DFT results

Calculations on antipolar Pbca-ZrO2 with 6.25% of the host cations replaced by calcium and 3.12% of the oxygen sites left vacant to compensate (clamped to the polar phase's (001) plane at -2% biaxial strain, in its own lowest orientation, one quasi-random Zr30Ca2O62 cell) with r2SCAN+rVV10 yield an effective coordination number of Ca of 5.8, a mean bond length of Ca of 2.311 Å, an effective coordination number of Zr of 6.6, a mean bond length of Zr of 2.139 Å, an effective coordination number of O of 3.4 and a mean bond length of O of 2.142 Å.

Calculations on polar orthorhombic (Pca21) Hf0.75Zr0.25O2 with Ca on 3.12% of the cation sites and compensating vacancies on 1.56% of the O sites (stress-free, one quasi-random Hf23Zr8CaO63 cell) with r2SCAN+rVV10 yield an effective coordination number of Ca of 5.9, a mean bond length of Ca of 2.295 Å, an effective coordination number of Hf of 6.7, a mean bond length of Hf of 2.131 Å, an effective coordination number of Zr of 6.6 and a mean bond length of Zr of 2.135 Å.